{"formula": "GaZn2Nb", "sg": "P4/mmm, #123", "case": "neutral antisite Ga on the Nb sublattice, 32-atom cell", "xc": "rMS-RPBEl", "mean density of states in a window of roughly ±0.4 eV centred on EF [states/eV per atom]": 0.242}
{"formula": "ordered ZrSe0.25S0.75", "sg": "I4mm, #107", "xc": "DFT (PBEsol)", "mean density of states in a window of roughly ±0.4 eV centred on EF [states/eV per atom]": 0.609}